Calculated properties

Compound  Space group  Functional  Bulk modulus B0 [GPa]
Co2NiAgAl4  Pmm2  MACE-MPA-0 (machine-learned potential)  156
Y4InTe2S  I4/mmm  PET-OMat-S (machine-learned potential)  63
Li7Cu  Fm-3m  PBEsol  19
tetragonal Zn₂PbTe₄ (zinc lead telluride)  I-42m  PET-OMAD-S (machine-learned potential)  34